Simulation summary

Task: estimate the DD-r2SCANH with spin-orbit coupling result for Sr2Zr3O8 in C2/m.
Answer: DD-r2SCANH minimum direct gap minus fundamental gap 0.18 eV

Q: What does DD-r2SCANH give for AlS (aluminum monosulfide) in R3m?
A: The DD-r2SCANH minimum direct gap minus fundamental gap is 1.09 eV.

Task: estimate the DD-r2SCANH with spin-orbit coupling result for ordered PbZr0.5Ti0.5O3 in P4mm.
Answer: DD-r2SCANH minimum direct gap minus fundamental gap 0.47 eV

Task: estimate the DD-r2SCANH with spin-orbit coupling result for AgZn2GaS4 in I-4.
Answer: DD-r2SCANH minimum direct gap minus fundamental gap 0.00 eV

Q: What does DD-r2SCANH with spin-orbit coupling give for MgBeSn2P4 in I-4?
A: The DD-r2SCANH minimum direct gap minus fundamental gap is 0.08 eV.

Q: What does DD-r2SCANH with spin-orbit coupling give for ZnBeTe2 in I-42d?
A: The DD-r2SCANH minimum direct gap minus fundamental gap is 0.07 eV.

Task: estimate the DD-r2SCANH with spin-orbit coupling result for Cs2HfO3 in Cmc21.
Answer: DD-r2SCANH minimum direct gap minus fundamental gap 0.10 eV

Task: estimate the DD-r2SCANH with spin-orbit coupling result for CsYW2O8 in C2/c.
Answer: DD-r2SCANH minimum direct gap minus fundamental gap 0.00 eV